Calculated properties

Formula & Symmetry & Case & Method & Remark & Result \\
\hline
CoLa$_2$MgO$_6$ & R$\bar{3}$ & +0.8% uniaxial strain parallel to [0001] & optB86b-vdW & - & density of states within about 0.2 eV of the Fermi level 0.566 states/eV per atom; spin polarisation near the Fermi level -99.79 %; largest spin moment on one atom 0.734 μB \\
W$_6$MoTa & Cmmm & - & TM & doubtful & density of states within about 0.2 eV of the Fermi level 0.382 states/eV per atom \\
Ti2Cr2C3 & R-3m & - & DFT-r2SCAN & doubtful: a missing or small moment may come from starting with too little spin, or none & density of states within about 0.2 eV of the Fermi level 0.750 states/eV per atom \\
InAuSb & I4mm & - & LDA+SOC & - & density of states within about 0.2 eV of the Fermi level 0.453 states/eV per atom; mean Fermi velocity 7.608 10⁵ m/s \\
Fe6CoNi3 & P4mm & - & SOGGA & - & density of states within about 0.2 eV of the Fermi level 0.913 states/eV per atom; spin polarisation near the Fermi level -26.81 %; largest spin moment on one atom 2.537 μB \\
PbAlNi & F$\bar{4}$3m & - & DFT-PBEsol & - & density of states within about 0.2 eV of the Fermi level 0.360 states/eV per atom; mean Fermi velocity 9.059 10⁵ m/s; shear modulus (Hill average) 37.08 GPa; Young's modulus (Hill average) 97.99 GPa; elastic constant C11 149.6 GPa; elastic constant C12 62.20 GPa \\
Ni4N3 & I4/mmm & on the lattice of Mn4N3 & DFT-PBEsol & - & density of states within about 0.2 eV of the Fermi level 0.809 states/eV per atom \\
TaNb3B4 & Pm-3m & +1.6% uniaxial strain along [110], other dimensions held & SG4 & - & density of states within about 0.2 eV of the Fermi level 0.218 states/eV per atom; energy relative to the unstrained cell 4.196 meV/atom; uniaxial stress, positive in tension 7.102 GPa \\
In3As2Sb & P-3m1 & +1.2% uniaxial strain along [0001] & r²SCAN+D3(BJ) & - & density of states within about 0.2 eV of the Fermi level 0.443 states/eV per atom \\
TaMo$_2$TiSi$_4$ & Pmm2 & - & DFT (LDA) & doubtful & density of states within about 0.2 eV of the Fermi level 0.454 states/eV per atom \\
In$_4$NiPd$_2$ & R$\bar{3}$m & - & DFT-HSE06 & - & density of states within about 0.2 eV of the Fermi level 0.390 states/eV per atom \\
WNi8 & I4/mmm & -1.2% uniaxial strain along [100] & optB88-vdW & - & density of states within about 0.2 eV of the Fermi level 1.182 states/eV per atom \\
CoSi$_2$ & I4/mcm & - & DFT-HSE06 & - & density of states within about 0.2 eV of the Fermi level 0.229 states/eV per atom \\
CuIrTi$_2$Hf$_2$ & P4/mmm & - & DFT-PBEsol & - & density of states within about 0.2 eV of the Fermi level 0.476 states/eV per atom \\
MnNbC & P$\bar{6}$2m & - & rSCAN & - & density of states within about 0.2 eV of the Fermi level 0.551 states/eV per atom \\
3R-CaGe$_2$ & - & - & LAK & - & density of states within about 0.2 eV of the Fermi level 0.130 states/eV per atom \\